Fe3PtPd2Ni2 in Amm2, -1% biaxial strain in the (010) plane | PBEsol+DMFT | largest lasting moment of a d shell in the paramagnet: 2.722 μB | largest instantaneous moment of a d shell: 2.889 μB
Rb2ZnSnTe4 in I-42m, -1% uniaxial strain along [001] | sX-LDA | theoretical smallest direct gap: 1.537 eV | hole mass (harmonic mean over directions): 0.687 m_e
Nb2Ru3Mo4 in P-3m1 | DFT-r2SCAN | volume: 15.5 Å³/atom
AgPbSBr in P4/nmm | DFT-HSE06 | theoretical band gap: 0.00 eV
Fe5Pt4Ni in Pmmm, +3.6% biaxial strain in the (001) plane, other dimensions held | DFT-r2SCAN | theoretical band gap: 0.00 eV
As2S3 in P2_1/m | SOGGA | elastic Debye temperature: 277.8 K; vs experimental value: As2S3 (amorphous): Debye temperature = 450 K (calorimetric, glass, from Cp-T curves up to Tg, ±50 K, heat capacity curves)
Au6Sn5 in C2/c | DFT-r2SCAN | density of states within about 0.4 eV of the Fermi level: 0.367 states/eV per atom
Bi2Y2Te3S3 in Pm | rVV10 | hole mass (harmonic mean over directions): 0.539 m_e
LaFeO3 in R-3c, spins up-down-up-down | DFT-PBEsol | mean distance to the nearest neighbour: 2.035 Å
Sc2Hg3Sb4 in P-43m, +3.6% uniaxial strain along [110] | DFT-PBEsol | theoretical smallest direct gap: 0.464 eV
C10H8N6 in P2_1 | HSE06+D3 | theoretical band gap: 4.84 eV
Ag2O in R-3m | SCAN | density of states within about 0.2 eV of the Fermi level: 0.673 states/eV per atom
FeSi2 in Fm-3m | PBEsol+DMFT | largest lasting moment of a d shell in the paramagnet: 0.305 μB | largest instantaneous moment of a d shell: 1.602 μB | mass enhancement of the quasiparticles: 1.340
La4IrRh3Au2 in Cm, +2.25% uniaxial strain along [100], other dimensions held | HISS+SOC | theoretical band gap: 0.00 eV
joséite-B (Bi4Te2S) | rVV10 | energy of formation: -0.23 eV/atom
Cs2H2Te in C2/c | DFT-r2SCAN | shear modulus (Hill average): 2.61 GPa | Young's modulus (Hill average): 7.25 GPa | Poisson's ratio (Hill average): 0.391 | longitudinal speed of sound in a polycrystal: 1.989 km/s | transverse speed of sound in a polycrystal: 0.842 km/s
ordered In0.625Ga0.375Se0.875S0.125 in P3m1, +1.6% biaxial strain in the (0001) plane | r2SCAN+D3(BJ) | theoretical band gap: 0.61 eV
Cs2Na2HfSe4 in C222, on the lattice of Cs2Na2HfTe4 | DFT-HSE06 | theoretical smallest direct gap: 3.323 eV
Ti2MoCo6Ni3 in R3m | EAM (force field) (remark: without LO-TO splitting) | top optical phonon: 337 cm-1
Sr2PdAg in P4/mmm | DFT-HSE06 | energy of formation: -0.44 eV/atom
Hf4VS8Te2 in P3m1 | r2SCAN+rVV10 | energy of formation: -1.56 eV/atom
FePtCu2 in I-4m2 | DFT-r2SCAN | net moment: 0.92 μB/atom
CuGaSi2O6 in R3, -1% biaxial strain in the (0001) plane | TASK (remark: doubtful) | hole mass (harmonic mean over directions): 5.299 m_e
Mg3Al2P4 in C2/c, at 6 GPa | DFT-HSE06 | longest distance from Al to its first shell of neighbours: 2.352 Å | change in volume: -8.844 %